Calculated properties

[SevenNet-0 (machine-learned potential)] Co3NiCu6 (space group C2): speed of sound (shear waves, polycrystal) = 2.203 km/s, elastic-constant Debye temperature TD = 329.3 K
[DFT (PBEsol)] Hg1 La1 Pd1 (space group P31m), neutral vacant Hg site (VHg), supercell of 27 atoms: average DOS within approximately ±0.4 eV of the Fermi level = 0.693 states/eV per atom
[rev-vdW-DF2] In5 Pt1 (space group I4/mcm): average DOS within approximately ±0.4 eV of the Fermi level = 0.288 states/eV per atom
[DFT (LDA)] Cu1 In1 Mg1 Pt1 (space group F-43m), (110)-oriented surface, thickness t = 11.2 Å (remark: doubtful: it includes the strain energy of another functional's geometry): specific surface energy = 1.17 J m⁻²